Computed values

monoclinic HfO<sub>2</sub>, nearest-neighbor S<sub>O</sub>–Vac<sub>O</sub> pair, at O sites with 3 Hf neighbors (average 2.08 Å) and 3 Hf neighbors (average 2.08 Å), spin moment 0 μB in the +2 charge state and 1 μB in the +1 charge state, with the +1 charge state in a metastable structure
functional: DD-r2SCAN
remark: it has rearranged away from the named sites; such values missed their lab check
photon energy of vertical emission on electron capture at charge +2, if radiative: 0.74 eV
vertical defect-to-conduction-band transition energy, initial charge +1: 3.02 eV